{"formula": "clean InAs(110)", "case": "neutral S atom on As's site, 1.57 nm² cell", "xc": "r²SCAN+rVV10", "Bader charge of the S atom (in the top atomic layer) [e]": -0.96, "Bader charge of the S atom (in the second atomic layer) [e]": -0.99, "Bader charge of the S atom (in the third atomic layer) [e]": -0.99, "Bader charge of the S atom (in the fourth atomic layer) [e]": -0.98, "Bader charge of the S atom (in the sixth atomic layer) [e]": -0.99}
{"formula": "clean AlN(10-10) surface", "case": "neutral S atom on N's site, 1.23 nm² cell", "xc": "r²SCAN+rVV10", "remark": "the reference's carrier lies at the surface, so it depends on that one's depth", "Bader charge of the S atom (in the top atomic layer) [e]": -1.66, "Bader charge of the S atom (in the second atomic layer) [e]": -1.74, "Bader charge of the S atom (in the third atomic layer) [e]": -1.75, "Bader charge of the S atom (in the fourth atomic layer) [e]": -1.75, "Bader charge of the S atom (in the sixth atomic layer) [e]": -1.75}